DFT results

HSE06 ΔSCF on r2SCAN+rVV10 geometries run on bare, unpassivated (-111) surface of the monoclinic polymorph of ZrO2, Cl atom (in ClOS; bonded to S, and to Zr of the surface) of reacted SOCl2 (split into ClOS (on O and Zr) and Cl (on Zr)), 0.75 nm⁻² coverage (remark: its lab check passed, but had no case like this; other products may be lower) finished: core-level Cl 2p3/2 binding energy (from the vacuum level of the adsorbate-free surface, calibrated to one measured line) = 204.02 eV
PBEsol ΔSCF on HSE06 geometries run on amorphous InGaZnO4 capped with amorphous SiO2 (model no. 2), added Cl atom (bonded to 1 Si at 2.12 Å and 1 In at 2.55 Å with an angle of 107°; 0.4 Å into the amorphous SiO2 from the interface) at an O vacancy with added Cl (charge +1; 0.4 Å into the amorphous SiO2 from the interface) in a stack (remark: atoms' shifts narrowly missed their lab check; one small model of the interface; includes a wider rearrangement of the stack) finished: core-level Cl 2p3/2 binding energy (from the valence band maximum of amorphous InGaZnO4, calibrated to one measured line) = 199.18 eV
r2SCAN ΔSCF on r2SCAN+rVV10 geometries run on F/a-HfO2 at 6.7 F atoms nm⁻², Cl atom (bonded to Cl) of intact adsorbed Cl2, 0.84 nm⁻² coverage (remark: its lab check passed, but had no case like this; one small patch, and a learned potential made the glass; the surface is metastable, as it has a lower form; less sure, as electrons probably drifted into a level that the hole pulls down) finished: core-level Cl 2p3/2 binding energy (from the vacuum level of the adsorbate-free surface, calibrated to one measured line) = 206.48 eV
PBEsol ΔSCF on r2SCAN+rVV10 geometries run on bare β-Si3N4 (10-10) surface, Cl atom (bonded to B) of intact adsorbed BCl3, 0.76 nm⁻² coverage (remark: its lab check passed, but had no case like this; at best metastable, as a reacted form is lower; a bond of the surface opens) finished: core-level Cl 2p3/2 binding energy (from the vacuum level of the adsorbate-free surface, calibrated to one measured line) = 206.34 eV
PBEsol ΔSCF on r2SCAN+rVV10 geometries run on GaN(10-10) (clean surface), Cl atom (bonded to Si; Cl-Si 2.03 Å) of intact adsorbed Si2Cl6, 1.01 nm⁻² coverage (remark: its lab check passed, but had no case like this; partly dissociated, with a bond stretched by over 18%; at best metastable, as a reacted form is lower) finished: core-level Cl 2p3/2 binding energy (from the vacuum level of the adsorbate-free surface, calibrated to one measured line) = 205.23 eV
PBEsol ΔSCF on r2SCAN+rVV10 geometries run on hydrogen-passivated Si(110) surface with one H per outermost Si atom, Cl atom (bonded to Si of the surface; one of 2 alike) of reacted Cl2 (split into 2 × Cl (on Si)), 0.80 nm⁻² coverage (remark: other products may be lower) finished: core-level Cl 2p3/2 binding energy (from the vacuum level of the adsorbate-free surface, calibrated to one measured line) = 203.92 eV
r2SCAN ΔSCF on HSE06 geometries run on HfO2/SiO2 on Si0.75Ge0.25(001) strained to Si, added Cl atom (bonded to 1 Si at 2.07 Å; 1.5 Å into the amorphous SiO2 from the Si0.75Ge0.25/SiO2 interface at the channel's upper face) at a Si dangling bond (backed by two Si and one Ge) with added Cl (charge 0; 0.5 Å into the amorphous SiO2 from the Si0.75Ge0.25/SiO2 interface at the channel's upper face) in a stack (remark: atoms' shifts narrowly missed their lab check; one small model of the interface; the alloy is an ordered stand-in) finished: core-level Cl 2p3/2 binding energy (from the valence band maximum of Si0.75Ge0.25, calibrated to one measured line) = 198.94 eV
r2SCAN ΔSCF on r2SCAN+rVV10 geometries run on Cl-terminated Si0.5Ge0.5(100)-(2×1) (one Cl per dimer atom), surface Cl atom (bonded to Al of the adsorbate; 0.5 Å below the adsorbate-free surface's top heavy atom) beside reacted AlMe3 (split into C2H6AlCl (with Cl from the slab, on Cl) and CH3 (on Si)), 0.82 nm⁻² coverage (remark: its lab check passed, but had no case like this; one random arrangement of the alloy; other products may be lower) finished: core-level Cl 2p3/2 binding energy (from the vacuum level of the adsorbate-free surface, calibrated to one measured line) = 203.94 eV
PBEsol ΔSCF on r2SCAN+rVV10 geometries run on bare Pt(111), Cl atom (bonded to 3 Pt of the surface) of the adsorbed product of the step MoOCl4 → MoOCl3* + Cl*, coverage 0.94 per nm² (remark: its lab check passed, but had no case like this; the program warned about the relaxation's electronic state; the product may have lower forms) finished: core-level Cl 2p3/2 binding energy (from the Fermi level, calibrated to one measured line) = 198.52 eV
PBEsol ΔSCF on r2SCAN+rVV10 geometries run on Ir(111) slab with a p(2×2) array of O adatoms in threefold fcc positions (¼ monolayer), Cl atom (bonded to Mo; one of 2 alike) of intact adsorbed MoOCl4, 0.98 nm⁻² coverage (remark: its lab check passed, but had no case like this; at best metastable, as a reacted form is lower) finished: core-level Cl 2p3/2 binding energy (from the Fermi level, calibrated to one measured line) = 197.47 eV
r2SCAN ΔSCF on r2SCAN+rVV10 geometries run on clean cubic TaN(100) in a distorted geometry, Cl atom (bonded to Mo, and to Ta of the surface; Cl-Mo 2.44 Å, Cl-surface Ta 2.41 Å; one of 2 alike) of intact adsorbed MoCl5, 0.65 nm⁻² coverage (remark: its lab check passed, but had no case like this; the thin slab distorts; the surface is metastable, as it has a lower form; may be in another magnetic state; the slab is probably too thin, so it may be 0.4 eV off) finished: core-level Cl 2p3/2 binding energy (from the Fermi level, calibrated to one measured line) = 199.20 eV
HSE06 ΔSCF on r2SCAN+rVV10 geometries run on InAs(110) (clean surface), Cl atom (bonded to In of the surface) of the adsorbed product of the step TiCl4 → TiCl3* + Cl*, 0.64 nm⁻² coverage (remark: its lab check passed, but had no case like this; the product may have lower forms) finished: core-level Cl 2p3/2 binding energy (from the vacuum level of the adsorbate-free surface, calibrated to one measured line) = 202.32 eV